Simulation summary

Crystal & Symmetry & Case & Theory & Result \\
\hline
rhombohedral ordered Ga$_{0.5}$In$_{0.5}$Bi & No. 160 & - & vdW-DF3-opt2 & density of states N(E) averaged over approximately E$_{F}$ ± 0.2 eV 0.145 states/eV per atom \\
tetragonal AlCu$_{2}$BSe$_{4}$ & No. 82 & under uniaxial strain of +3% in the [001] direction, other dimensions fixed & HSEsol & calculated E$_{g}$ (direct) 2.544 eV; strain energy per atom 6.401 meV/atom; stress along the uniaxial loading direction (positive for tension) 3.593 GPa \\
CsNa2CuO2 & I4/mmm & - & SevenNet-l3i5 (machine-learned potential) & heat of formation -1.11 eV per atom \\
MgAg2Se4 & I41/a & - & HSE06 & calculated energy band gap 0.00 eV \\